## elementary step AlBrCl2* → AlBrCl* + Cl* at the Al/Sc-terminated (111) surface of Al3Sc
rev-vdW-DF2 results
Al–Cl distance in the transition state, breaking bond: 2.81 Å
transition-state imaginary-mode wavenumber with immobile slab atoms, sign dropped: 38 cm⁻¹
net Bader charge on the adsorbate in the activated complex: -1.25 e
zero-point energy correction to the forward activation energy: -0.01 eV

## *Al(CH3)3Cl → *Al(CH3)3 + *Cl over Rh(211)
rev-vdW-DF2 results
remark: the saddle is mainly another motion than the bond's breaking; further bonds break past the saddle
Al–Cl distance in the transition state, breaking bond: 2.60 Å
transition-state imaginary-mode wavenumber with immobile slab atoms, sign dropped: 146 cm⁻¹
net Bader charge on the adsorbate in the activated complex: -0.41 e
zero-point energy correction to the forward activation energy: -0.02 eV

## the reaction Al(CH3)2Cl2* → Al(CH3)2Cl* + Cl* on Al/Ir-terminated IrAl(110)
rev-vdW-DF2 results
Al–Cl distance in the transition state, breaking bond: 2.93 Å
transition-state imaginary-mode wavenumber with immobile slab atoms, sign dropped: 50 cm⁻¹
net Bader charge on the adsorbate in the activated complex: -0.28 e
zero-point energy correction to the forward activation energy: -0.01 eV

## the reaction AlCl2* → AlCl* + Cl* on Al-terminated Al3Ti(110)
rev-vdW-DF2 results
Al–Cl distance in the transition state, breaking bond: 3.19 Å
transition-state imaginary-mode wavenumber with immobile slab atoms, sign dropped: 72 cm⁻¹
net Bader charge on the adsorbate in the activated complex: -1.00 e
zero-point energy correction to the forward activation energy: -0.01 eV